[r2SCAN+rVV10//rev-vdW-DF2] Si₂Cl₆* → 2 SiCl₃* on Cl-precovered, Si-terminated NbSi₂(101̄2) (7.8 Cl nm⁻²), slab area 1.53 × 10⁻¹⁴ cm² per cell (remark: the same calculation in rev-vdW-DF2 missed its lab check on clean surfaces' barriers; the surface itself rearranges; counts from the reactant's rearranged layer; the top may be too high, as its layer is in a higher form than the reactant's; the clean surface's value is doubtful; only an estimate, as no saddle converged): ΔEa,app (covered − clean), with gas-phase reference states = 4.84 eV
[DLPNO-CCSD(T)/CBS//B3LYP-D4 plus ωB97M-V/SMD solvation] Si–H bond rupture in aqueous medium with F⁻ as the etching species (SiGe represented by the cluster SiH(GeH₃)(OH)–H), 3 added explicit waters, c(etchant) = 1 mol/L, along the associative path (remark: this method missed its lab check; rough, as its top isn't a saddle): Gibbs energy of activation at 25 °C taken as the largest increase from the reactants or any preceding minimum = 93.4 kJ mol⁻¹, log₁₀(k_TST/s⁻¹) per bond (25 °C, [etchant] = 1 M) = -3.6